First-principles data

| Compound | Space group | Case | Method | Remark | Result |
|---|---|---|---|---|---|
| BBaF₂GaO₃ | No. 176 | Be_B, growth conditions giving the lowest defect formation energy | r2SCAN with HSE06 band edges | - | formation energy with Fermi level in mid gap 1.04 eV |
| brannerite-type O₆V₂Zn | - | Znᵢ | r2SCAN with HSE06 band edges | further charges may be stable | zero phonon line (hole capture at charge +1) 2.50 eV; relaxation energy (hole capture at charge +1) 0.46 eV; mean phonon energy (hole capture at charge +1) 84 meV; lower bound on the Huang Rhys factor (hole capture at charge +1) 5.5; classical barrier to nonradiative capture (hole capture at charge +1) 2.25 eV; emission peak if radiative (hole capture at charge +1) 2.04 eV |
| Ca₂Li₄MgN₆Si₂ | No. 12 | (201̄)-oriented surface, Li₂Si termination above 2 N | DFT (r2SCAN) | - | surface energy 0.81 J/m² |
| pyrochlore Lu₂O₇Ti₂ | - | lutetium vacancy hopping, ion charge: 3, path: the easiest | r2SCAN on a learned potential's paths | - | migration barrier 1.97 eV |